First-principles data

| Formula | Case | Functional | Remark | Result |
|---|---|---|---|---|
| bare Ru(0001) | Cl atom (bonded to 3 Ru of the surface; one of 2 alike) of reacted GaCl3 (split into ClGa (on Ru) and 2 × Cl (on Ru)), coverage 0.99 per nm² | PBEsol ΔSCF on r2SCAN+rVV10 geometries | its lab check passed, but had no case like this; other products may be lower | Cl 2p3/2 BE (vs. EF, one-point calibration to experiment) 198.96 eV |
| InGaZnO4 (amorphous, bare surface) | Cl atom (bonded to Hf, and to Zn of the surface) of intact adsorbed HfCl4, at a coverage of 0.86/nm² | r2SCAN ΔSCF on r2SCAN+rVV10 geometries | its lab check passed, but had no case like this; one small patch, and a learned potential made the glass | EB(Cl 2p3/2) (adsorbate-free surface E_vac = 0, calibrated to one experimental line) 205.00 eV |
| α-cristobalite SiO2(101) with 4.9 single silanols per nm² | Cl atom (in C2H5Cl3Mo; bonded to Mo; accepting an H bond from O) of the adsorbed product of the step O-MoCl4* + BEt3 → O-MoEtCl3* + BEt2Cl (earlier: MoCl5 binds at O-H and loses Cl as HCl), coverage 0.61 per nm² | HSE06 ΔSCF on r2SCAN+rVV10 geometries | its lab check passed, but had no case like this; the product may have lower forms | EB(Cl 2p3/2) (adsorbate-free surface E_vac = 0, calibrated to one experimental line) 205.27 eV |
| amorphous Al2O3 surface at a coverage of 7.2 OH per nm² | Cl atom (bonded to Si; one of 2 alike) of intact adsorbed SiHCl3, at a coverage of 0.90/nm² | r2SCAN ΔSCF on r2SCAN+rVV10 geometries | its lab check passed, but had no case like this; one small patch, and a learned potential made the glass; the surface is metastable, as it has a lower form; at best metastable, as a reacted form is lower; a bond of the surface opens | EB(Cl 2p3/2) (adsorbate-free surface E_vac = 0, calibrated to one experimental line) 204.84 eV |